Computed values

compound & case & method & remark & q$_{Bader}$(Al) for one atom 2.3 Å from the defect center (lower of 2 distinct values at this distance) [e] & Bader charge on a single Al atom at 2.3 Å from the defect centre, the higher of 2 distinct values there [e] & average Bader charge of 2 O atoms 2.4 Å from the defect center [e] & Bader charge of one Al atom 2.5 Å from the defect center [e] & Bader charge of one O atom 2.5 Å from the defect center [e] & Bader charge of one O atom 2.6 Å from the defect center [e] \\
\hline
corundum (alumina) & V$_{O}$–Ge$_{Al}$ complex, charge state -1 & r²SCAN & the vacancy's electrons may be shared out unevenly & 1.76 & 2.47 & -1.62 & 2.35 & -1.60 & -1.61 \\